First-principles data

r2SCAN meta-GGA gives an O atom (bonded to 2 Ga and 1 Zn; 3.29 Å from the defect) at an O vacancy holding one H (charge +1; as H on metal; the missing O was bonded to 3 In and 1 Ga; nearest metals In at 2.3 Å, In at 2.4 Å, Ga at 2.4 Å, In at 2.5 Å and Ga at 2.8 Å) in amorphous indium gallium zinc oxide with an atomic ratio of In:Ga:Zn = 2:3:1 (remark: such values missed their lab check; a learned potential made the glass) a ¹⁷O quadrupolar coupling constant C_Q of 5.62 MHz and a quadrupole asymmetry parameter η of 0.54.
LAK on r²SCAN geometries predicts that the O atom (of those within 4 Å) whose 1s level changes most at interstitial H (charge -1) in amorphous indium gallium zinc oxide with an atomic ratio of In:Ga:Zn = 3:2:1 (remark: such values missed their lab check; a learned potential made the glass; some sites aren't minima in HSE06; some sites include a lasting rearrangement of the glass; most sites probably have a lower form) has a ¹⁷O C_Q magnitude (mean of the 6 sites with 3 In and 1 Zn neighbors) of 2.05 MHz.
HISS gives a near-interface Ga dangling bond with three N back-bonds at SiO2 on both polar faces of GaN (0.7 Å into the GaN from interface 1, the Ga face, (0001), of GaN against SiO2, total charge 0, reaction: among the atoms of Ga-H + HF, a step that breaks Ga-H and F-H and forms Ga-F, Ga-H and H-H) (remark: one path at one site in one model; an end point may not be fully relaxed; the path dips below its end; not checked against measurements) an energy of the final state with respect to the neutral passivated site alone and a free HF molecule of -0.44 eV.
HSE06 hybrid DFT gives Ba on Hf's site next to Sn on Hf's site in monoclinic HfO2 (space group P21/c) (charge -1, spin 1/2, about C1 symmetry, nucleus: Hf with 8 O at 2.05 to 2.85 Å, 2.14 Å from the atom with the most spin) a local spin population from Voronoi analysis of -0.008 electrons, a site-projected net spin of p character (PAW sphere) of -0.001 electrons and a d contribution to the site's PAW-sphere spin magnetisation of -0.007 electrons.
RPBE//rev-vdW-DF2 gives the reaction Sc(Me-amd)3(g) + 13/2 Si2Cl6(g) → ScSi(s) + 12 SiCl2(g) + 3 C2H2(g) + 6 HCN(g) + 15 HCl(g) (Me-amd: N,N'-dimethylacetamidinate) (remark: this method missed its lab check, putting depositions too far uphill) a reaction energy without zero-point or thermal corrections of 43.35 eV, a Gibbs reaction energy at 200 °C, all gases at 1 bar each of 19.16 eV, a Gibbs reaction energy at 300 °C, all gases at 1 bar each of 14.77 eV and a Gibbs reaction energy at 400 °C, all gases at 1 bar each of 10.40 eV.
r2SCAN meta-GGA predicts that a vacancy of In next to interstitial H in CuAu-I ordered InGaAs2 (space group P-4m2) (In and Ga in alternate (001) planes (the real alloy is mostly random), charge -2, Cs symmetry, local vibrational mode: the 3rd highest of 3, a bend or wag of H across its bond to As) has a harmonic frequency of 500 cm⁻¹, an ω_harm (64-site cell, 1 k-point) of 500 cm⁻¹ and a harmonic vibrational frequency of the deuterated defect (H → D) of 361 cm⁻¹.
transition-state theory on PBEsol gives an Os adatom on Al(111) (remark: the same calculation in r2SCAN+rVV10 missed its lab check on barriers; it's partly embedded in the top layer; the prefactor is assumed, and may be tenfold off; only a scale, as the barrier is under 3 kT) a per-path rate constant for adatom exchange with a surface atom at 25 °C of 1.7e+12 s⁻¹, a per-path rate constant for adatom exchange with a surface atom at 100 °C of 2.8e+12 s⁻¹, a per-path rate constant for adatom exchange with a surface atom at 250 °C of 5.2e+12 s⁻¹ and a per-path rate constant for adatom exchange with a surface atom at 400 °C of 7.9e+12 s⁻¹.
PBEsol ΔSCF on r²SCAN+rVV10 geometries predicts that a Cl atom (bonded to Si, and to Pt of the surface) of intact adsorbed SiMe3Cl on pristine Pt(111) (adsorbed at an areal density of 0.94/nm²) (remark: not checked against measurements; at best metastable, as a reacted form is lower) has a core-level Cl 2p3/2 binding-energy shift (relative to Cl bonded to Si in gaseous SiMe3Cl, after adding the adsorbate-free surface's work function) of -0.63 eV.
r2SCAN meta-GGA predicts that the Ge_Y–Si_Y center in bixbyite yttrium oxide (charge 0, C1 symmetry, local vibrational mode: the 4th highest of 4, mainly a stretch of O-Si) (remark: its lab check passed, but had no case like this) has a harmonic frequency of 738 cm⁻¹, a harmonic wavenumber for ²⁸Si → ³⁰Si isotopic substitution at the Si atom of the defect of 733 cm⁻¹ and a ¹⁸O-labelled mode wavenumber in the harmonic approximation (label replacing one ¹⁶O at 1.69 Å from the Si of the defect) of 717 cm⁻¹.
r2SCAN meta-GGA gives an O atom (bonded to 3 Ga; 2.21 Å from the defect) at interstitial H (charge -1; as a hydroxyl; nearest metals Ga at 2.4 Å, Ga at 2.6 Å, Ga at 2.8 Å, Ga at 2.8 Å and Ga at 2.9 Å) in Ga2O3 in the amorphous state (remark: such values missed their lab check; a learned potential made the glass; metals trap two of the electrons) a ¹⁷O quadrupolar coupling constant C_Q of 4.72 MHz and a quadrupole asymmetry parameter η of 0.07.
transition-state theory on r²SCAN+rVV10 gives the reaction Si-Si + HBr → Si-Br + H-Si of one molecule with one Si-Si bond in a-Si:H with C_H = 10 at.% (simulation cell: H12Si108) (for cleavage of one 2.33 Å bond selected for a low saddle-point energy, between the attacked Si (bonded to 4 Si) and the leaving Si (bonded to 4 Si, at 89°, 111° and 134° to the bond)) (remark: not checked against measurements; a learned potential made the glass; other bonds change too; the attacked bond doesn't fully break; no tunnelling or back reaction) a log10 of the pre-exponential factor in s⁻¹ at 25 °C, including the zero-point contribution of 12.8, a log10(k/s⁻¹) at 400 °C, with the molecule already next to the bond of 10.1, a log10 of the pre-exponential factor in s⁻¹ at 400 °C, including the zero-point contribution of 12.3, a log10(k/s⁻¹) at 900 °C, with the molecule already next to the bond of 10.9 and a log10 of the pre-exponential factor in s⁻¹ at 900 °C, including the zero-point contribution of 12.2.
rev-vdW-DF2 predicts that the band of the antisymmetric Si-C stretch of CH3 bonded to Si (mixed with the rock of CH3 bonded to Si; one mode per cell) at the reacting site after the step Si-H* + SiMe3Cl → Si-SiMe3* + HCl on Si(100)-(2×1), with one H on each dimer atom (1.2 nm² cell) (remark: the product may have lower forms) has a harmonic vibrational frequency of 673 cm⁻¹.
r²SCAN-D4/SMD//B3LYP-D4 gives Si-Si oxidation in Si(OH)3-Si(GeH3)3 (SiGe model cluster) by H2O2(aq) (stepwise oxidative pathway, 1 M etchant, 3 added explicit waters) (remark: this method missed its lab check; in ωB97M-V/SMD it lies below a neighboring minimum, so is no barrier from that side) a first transition-state free energy with respect to infinitely separated reactants (silicon–oxygen bond formation and hydrogen transfer, 25 °C) of 52.5 kJ mol⁻¹.
optB86b-vdW on r²SCAN geometries gives Ti_Hf in hafnium (Hf) (space group No. 194) (remark: not checked against measurements) an E_sol(Ti) vs. bulk Ti of 0.15 eV.
rev-vdW-DF2 gives a van der Waals heterostructure of monolayer ZrSe2 on polar monolayer Al2Se3 (α-In2Se3 structure) (1×1/1×1 stack, matching strain applied to the polar layer, its 6-fold side facing ZrSe2 and its polarization P pointing away) (remark: not checked against measurements; sensitive to the choice of valence shells) an interlayer cohesive energy of 19.40 meV/Å² and an interlayer distance between facing atomic planes of 3.040 Å.
HSE06-D3(BJ)//r²SCAN+rVV10 predicts that the reaction NH2* + H* → NH3(g) (recombinative desorption) at two neighbouring top atoms (Ga-NH2 and Ga-H) on otherwise H-covered Al0.5Ga0.5N(0001) (H on three top atoms in four, 1.02 nm² cell) (remark: not checked against measurements; one random arrangement of the alloy; the surface rearranged as it relaxed) has a desorption energy of the gas-phase product of 1.93 eV.
r²SCAN on HSE06 geometries predicts that the Hf_Si–S_O center in alpha-quartz silica (space group No. 154) (charge state -1, total spin 1/2, approximate point group C1) (remark: this charge is never the stable one) has a total spin population on the Hf atoms of 0.41 electrons, a total spin population on the O atoms of 0.26 electrons, a total spin population on the S atoms of 0.12 electrons and a total spin population on the Si atoms of 0.22 electrons.
PBEsol (partly with r²SCAN force constants) + T-matrix and Boltzmann transport predicts that Cr_Sn in rutile tin dioxide (space group No. 136) (1×10^20 uncharged defects per cm³, each with 2 unpaired electrons) (remark: the same calculation in r2SCAN missed its lab check; leaves out scattering by the defect's spin or reorientation; sensitive to a small gap between the defect's levels) has an average phonon-defect scattering rate at 1.5 THz due to force-constant changes only of 0.65 ns⁻¹, an average phonon-defect scattering rate at 2 THz due to force-constant changes only of 2.1 ns⁻¹, an average phonon-defect scattering rate at 3 THz due to force-constant changes only of 19 ns⁻¹, an average phonon-defect scattering rate at 4 THz due to force-constant changes only of 32 ns⁻¹, an average phonon-defect scattering rate at 6 THz due to force-constant changes only of 44 ns⁻¹ and an average phonon-defect scattering rate at 8 THz due to force-constant changes only of 110 ns⁻¹.
G₀W₀@r²SCAN + r²SCAN relaxation energies gives Ir_Al in ordered In0.5Al0.5P (space group No. 115) (remark: spin-orbit coupling matters here, and is left out; less sure for a partly filled d or f shell; a lower state may be missing; not converged with the cell's size; not checked against measurements) an E(1+/0) - E_VBM of 0.80 eV and an E(0/1-) - E_VBM of 1.38 eV.
ωB97M-V/SMD//B3LYP-D4 with 12 explicit outer waters predicts that the aqueous equilibrium [Ce(H2O)8]³⁺ + C6H8N3O2⁻ ⇌ [Ce(C6H8N3O2)(H2O)7]²⁺ + H2O (ligand, in any protonation state: L-histidinate) (remark: this method missed its lab check; the method's mean absolute error on like measurements is 2.5 log units) has a lg K for complex formation at 25 °C of 4.7 and a standard reaction free energy ΔG° at 25 °C of -26.9 kJ mol⁻¹.
r²SCAN+rVV10//rev-vdW-DF2 predicts that RhCl(CO)2* → Rh(CO)2* + Cl* on Rh(111) precovered with 5.0 C2H5/nm² (in-plane cell area 1.01 nm²) (remark: the same calculation in rev-vdW-DF2 missed its lab check on clean surfaces' barriers; the layer rearranges into a higher form than its reference, and a lower one may exist; the slab's lower magnetic state isn't used) has an ETS − EIS, with the adsorbed reactant as initial state of 0.15 eV.
ωB97X-V predicts that the product-complex minimum on the gas-phase potential energy surface for the protolysis RuHF4 + H2 → RuH2F3 + HF (on the quartet potential energy surface) has a H–F separation for the bond created by the reaction of 0.94 Å and a MBO(H–F) for the bond formed during the reaction of 0.90.
RPBE//rev-vdW-DF2 predicts that the reaction Ir(cod)(Cp)* + O* → Ir(cyclo[CCHCHCHCH])(cod)* + OH* on Ir(211) precovered with 7.7 O per nm² (1.82 nm² cell, cod: 1,5-cyclooctadiene) (remark: the barrier may be too low, as DFT didn't follow the whole path) has a ΔE‡ from the separately adsorbed reactants of 0.84 eV.
optB88-vdW//rev-vdW-DF2 predicts that the reaction Ru(MeCp)2* → Ru(MeCp)* + (MeCp)* on Ru(0001) precovered with 7.5 O per nm² (in-plane cell area 1.59 nm²) (remark: the same calculation in rev-vdW-DF2 missed its lab check on clean surfaces' barriers; the clean surface was searched harder than the layer; DFT didn't follow the whole path; the clean surface's value is doubtful) has a change in transition-state energy from the clean surface, with both energies relative to the gas of 0.33 eV.
LAK with a full core hole on r²SCAN geometries predicts that an O atom (neighbours Ga at 1.83 Å (which has 4 O), Ga at 1.92 Å (4 O), Ga at 1.96 Å (5 O), Zn at 2.39 Å (5 O); 3.71 Å from the defect) at an O vacancy (charge +2; the missing O was bonded to 3 Ga; nearest metals Ga at 1.9 Å, Ga at 2.6 Å, Ga at 2.8 Å, Ga at 3.0 Å and Ga at 3.0 Å) in amorphous GaZnO_x (Ga/Zn = 5/1) (broadening = 1 eV, energy calibrated to expt. ZnO peak) (remark: not checked against measurements; a learned potential made the glass; includes a lasting rearrangement of the glass) has an O K-edge σ_abs at peak 1 of 3 of 0.89 Mb, an O K-edge XAS peak cross-section (peak 2 of 3) of 1.21 Mb and an O K-edge XANES peak cross-section (peak 3 of 3) of 0.48 Mb.
r2SCAN meta-GGA predicts that an O atom (bonded to 1 Ga and 3 Zn at 1.88 to 2.22 Å) in amorphous GaZnO_x (Ga/Zn = 1/1) (non-defective cell, melt-quench realization 5) (remark: such values missed their lab check; a learned potential made the glass; the sign means little, as η is near 1) has a ¹⁷O quadrupolar coupling constant C_Q of -3.51 MHz and a quadrupole asymmetry parameter η of 0.91.
PBEsol on r²SCAN geometries predicts that dissolved La in MoC (space group P-6m2) (rich limits set by the pure elements or spontaneous vacancies, ignoring other compounds) (remark: the same calculation in r2SCAN missed its lab check; this route is in doubt) has an equilibrium Ea for Mo-vacancy-assisted diffusion from the ground-state site, Mo-rich of 8.05 eV and an activation energy for Mo-vacancy-mediated diffusion at equilibrium under C-rich conditions, referenced to the most stable site of 7.60 eV.
rev-vdW-DF2 gives an ordered monolayer of the phosphonic acid C6H6F9O3P (R-PO(OH)2 → RPO3H* + H*, R = 1H,1H,2H,2H-perfluorohexyl, H* on a surface anion) on adsorbate-free monoclinic WO3(001) surface (remark: this kind of calculation missed its lab check; at one density or more, protons moved, so the layer isn't quite the equation's product) a surface density that minimises the energy per molecule, of the two values 1.84 and 3.69 of 1.84 molecules/nm².
HSE06 hybrid DFT predicts that Ta_Ge in alpha-germanium (q = +1, off-site relaxation to a geometry resembling Ta_i + neighboring vacancy) (remark: from a small supercell, whose images affect the defect strongly) has an interatomic distance between Ta and the 5th through 6th closest of the germanium atoms adjacent to it or to its unrelaxed position of 2.66 Å, a radial force constant for the 5th to 6th shortest Ta–Ge contacts (counting Ge atoms neighbouring Ta or its unrelaxed site) of 5.3 eV/Å², an interatomic distance between Ta and the 7th through 8th closest of the germanium atoms adjacent to it or to its unrelaxed position of 3.04 Å, a radial force constant for the 7th to 8th shortest Ta–Ge contacts (counting Ge atoms neighbouring Ta or its unrelaxed site) of 1.6 eV/Å², an interatomic distance between Ta and the 9th nearest of the germanium atoms neighboring it or its starting position of 3.06 Å and a Ta–Ge bond-stretching force constant (9th closest Ge atom among the neighbours of Ta and of its original site) of 1.4 eV/Å².
TASK on r²SCAN geometries predicts that InAlP2:Ge (P-4m2, [Ge] = 6.8×10²⁰ cm⁻³, 6.25% of Al sites) (ordered alloy, periodically repeated neutral dopants, lattice constants fixed at the undoped r2SCAN values, no SOC) (remark: not checked against measurements) has an energy of the conduction-band valley at fractional position 0.21 along the Γ→Z line relative to the conduction-band minimum, undoped host of 0.113 eV, a Δ(E_valley − E_CBM) on doping for the conduction valley at fraction 0.21 from Γ toward Z of -0.041 eV, an energy of the conduction valley at R relative to the band edge in the undoped host of 0.117 eV and a change on doping in the energy of the conduction valley at R relative to the band edge of 0.013 eV.
HSE06 hybrid DFT gives Co_Ti in tetragonal strontium titanate (space group No. 140) (charge -1, spin 2, about C1 symmetry, nucleus: Ti with 6 O at 1.87 to 2.04 Å, 3.88 Å from the atom with the most spin) (remark: hardly checked against measurements for such a metal; the ground state is unsure; some of the distortion may be the host's own) a principal titanium-47 hyperfine parameter closest to zero of -1.28 MHz, a ⁴⁷Ti hyperfine matrix eigenvalue with the second-largest absolute value of -1.31 MHz, a ⁴⁷Ti principal hyperfine coupling constant (largest in magnitude) of -2.17 MHz and a core contribution to A_iso(⁴⁷Ti) of 0.17 MHz.
rev-vdW-DF2 predicts that the splitting of surface-bound MoBr4 into adsorbed MoBr3 and one bromine adatom on the silicon-terminated (110) face of Mo3Si precovered with 7.4 chlorine atoms per square nanometer (in-plane cell area 1.35 nm²) (remark: the layer rearranges into a higher form than its reference, and a lower one may exist) has a transition-state Mo–Br bond length for the bond being broken of 3.93 Å, a magnitude of the imaginary frequency at the transition state in the rigid-slab approximation of 13 cm⁻¹, a net atomic Bader charges summed over the adsorbate in the transition state of 0.01 e and a ZPE difference between transition state and initial state of 0.00 eV.